DFT (r2SCAN) predicts that In2SrBa3 in Pmc21 has an electrons per atom (filled shells, Ba 5p) of 6.0, a band centre from the Fermi level (filled shells, Ba 5p) of -14.18 eV, an electrons per atom (filled shells, In 5s) of 1.7, a band centre from the Fermi level (filled shells, In 5s) of -4.83 eV, an electrons per atom (filled shells, In 5p) of 3.4 and a band centre from the Fermi level (filled shells, In 5p) of -0.71 eV.

DFT (r2SCAN) predicts that Ga2CrTi8 in Immm has a mean Bader basin volume (Ti) of 13.7 Å³, a mean Bader basin volume (Cr) of 21.6 Å³ and a mean Bader basin volume (Ga) of 24.4 Å³.

DFT (r2SCAN) predicts that CuLiNa3TeO6 in C2 has a net magnetic moment of 0.1 μB/atom.

DFT (r2SCAN) gives Ga3Au2Ca2 in C2/m an elastic constant (C46) of -2.3 GPa.

r²SCAN+U gives RbMnF4·H2O in C2/c a bulk over shear modulus of 2.03, a longitudinal sound speed of 3.53 km/s, a transverse sound speed of 1.92 km/s, a mean sound speed of 2.15 km/s, a Debye temperature of 274 K and a minimum lattice thermal conductivity of 0.75 W/(m K).

DFT (r2SCAN) gives SnV7 in I4/mmm an elastic constant (C11) of 235 GPa, an elastic constant (C12) of 106 GPa, an elastic constant (C13) of 104 GPa, an elastic constant (C33) of 214 GPa, an elastic constant (C44) of 67.0 GPa and an elastic constant (C66) of 73.4 GPa.

DFT (r2SCAN) gives AuPdRhLa2 in P21/m an electrons per atom (filled shells, La 5d) of 2.0, a band centre from the Fermi level (filled shells, La 5d) of -2.49 eV, an electrons per atom (filled shells, La 4f) of 0.2, a band centre from the Fermi level (filled shells, La 4f) of -2.19 eV, an electrons per atom (filled shells, Rh 4d) of 8.3 and a band centre from the Fermi level (filled shells, Rh 4d) of -2.48 eV.

r²SCAN+U predicts that TiMn2F8 in C2/m has an energy above hull of 42 meV/atom and a density of 3.87 g/cm³.